Computed values

Within r²SCAN+rVV10, CaY2Te4 (space group Imma) is found to have a u_rms(Ca) along a at 298 K of 0.105 Å, a root mean square displacement (RMSD) of Ca along the crystallographic b axis at 298 K of 0.111 Å, an rms displacement of Ca along c at 298 K of 0.110 Å, a u_rms(Y) along a at 298 K of 0.099 Å, a root mean square displacement (RMSD) of Y along the crystallographic b axis at 298 K of 0.108 Å and an rms displacement of Y along c at 298 K of 0.102 Å. triclinic Ba4ZrN4 (space group P-1) was studied in r2SCAN, where its highest phonon frequency ω_max equals 654 cm⁻¹, its highest zone-center longitudinal optical phonon frequency equals 652 cm⁻¹, its centroid of the phonon DOS equals 213 cm⁻¹, its Debye temperature from the mean phonon frequency equals 409 K, its widest phononic band gap equals 66 cm⁻¹ and its zero-point vibrational energy (ZPVE) equals 39.7 meV atom⁻¹. tetragonal NbOCl3 (space group P-421m) was studied in r²SCAN and r²SCAN+rVV10, where its ordinary refractive index equals 1.933 and its n (E ∥ c) equals 2.020. Within r2SCAN, tetragonal In2AlP3 (space group I-4m2) (remark: signs depend on the cell's orientation) is found to have a linear electrooptic coefficient r51 (electronic only) of -2.19 pm/V and a linear electrooptic coefficient r13 (electronic only) of -2.20 pm/V. orthorhombic MgCd2Se3 (space group Imm2) was studied in r²SCAN+rVV10 (remark: without LO-TO splitting), where its highest phonon wavenumber at q = 0 (without LO–TO splitting) equals 285 cm⁻¹. The Sn 3d photoelectron line of orthorhombic CsNaSnO3 (space group Cmcm) (reference: white tin, in space group 141) was studied in r2SCAN, where its electron binding energy with the valence band edge Ev taken as zero equals 484.83 eV, its core-level binding energy shift equals -0.07 eV, its initial-state contribution to the binding energy shift equals -2.06 eV and its core-level shift due to final-state effects equals 1.98 eV. tetragonal AlTiNbO6 (space group P42nm) was studied in r2SCAN, where its powder SHG coefficient equals 2.33 pm/V, its maximum SHG coefficient d for parallel pump and harmonic polarizations equals 4.48 pm/V and its Miller's delta equals 0.024 pm/V. triclinic CsOsH2Br8 (space group P-1) was studied in r²SCAN+rVV10 (remark: without LO-TO splitting), where its highest phonon wavenumber at q = 0 (without LO–TO splitting) equals 1990 cm⁻¹. Within r2SCAN, orthorhombic Zn(AsF6)F (space group Imma) is found to have a gravimetric heat capacity at constant volume (298 K) of 0.647 J g⁻¹ K⁻¹. Within r2SCAN, Sr3GaRhO6 (space group R-3c) (remark: without LO-TO splitting) is found to have a highest phonon wavenumber at q = 0 (without LO–TO splitting) of 626 cm⁻¹. Within HSE06 + spin-orbit coupling, mobile electrons in rhombohedral Ba3V2S8 (space group R-3m) is found to have a thermopower at 600 K for a doping level of 1e+18 cm⁻³ of -738 uV/K, a thermopower at 600 K for a doping level of 1e+19 cm⁻³ of -539 uV/K, a thermopower at 600 K for a doping level of 1e+20 cm⁻³ of -341 uV/K and a thermopower at 600 K for a doping level of 1e+21 cm⁻³ of -141 uV/K. 1T-ZrS2 (calculated at 300 K) was studied in r²SCAN+rVV10, where its lattice heat conductivity equals 12 W/mK, its isotope-pure lattice thermal conductivity (LTC) equals 12 W/mK, its lattice contribution to the thermal conductivity with 100 nm grains equals 6.3 W/mK, its lattice contribution to the thermal diffusivity equals 7.5 mm²/s, its constant-volume heat capacity equals 1.63 MJ/(m³ K) and its heat-capacity-weighted anharmonic linewidth (% of frequency) equals 3.8. In experiments on it, the thermal conductivity is 2.22 W/(m K).